First-principles data

C8H2CrN2O5 in C2/c / r2SCAN+rVV10 / C–H nearest-neighbor distance: 1.09 Å / C–O nearest-neighbor distance: 1.14 Å / C–N nearest-neighbor distance: 1.17 Å / Cr–C nearest-neighbor distance: 1.87 Å
Ba₂Ni₃CuSi₂ in P3m1 / DFT-r2SCAN / Ni–Si nearest-neighbor distance: 2.36 Å / Cu–Si nearest-neighbor distance: 2.39 Å / Ba–Ni nearest-neighbor distance: 3.07 Å